a nonpolar o-phase (Pbcn) Hf0.5Zr0.5O2 (101) film with 8 layers of metal ions and vacuum on both sides (indexed with a = 4.9 Å, b = 5.7 Å, c = 5.2 Å, alternating Hf/Zr layers, coverage of 2 H2O per 41 Å² surface cell on each side) was studied in r²SCAN+rVV10 (remark: not checked against measurements; it may have no barrier to the lower form; sensitive to the arrangement of H; only metastable), where its mean bond length in cation layer 1 (counted from the face with the higher vacuum level) equals 2.075 Å, its mean bond length in cation layer 2 (counted from the face with the higher vacuum level) equals 2.117 Å, its mean bond length in cation layer 3 (counted from the face with the higher vacuum level) equals 2.090 Å, its mean bond length in cation layer 4 (counted from the face with the higher vacuum level) equals 2.089 Å, its mean bond length in cation layer 5 (counted from the face with the higher vacuum level) equals 2.090 Å and its mean bond length in cation layer 6 (counted from the face with the higher vacuum level) equals 2.090 Å.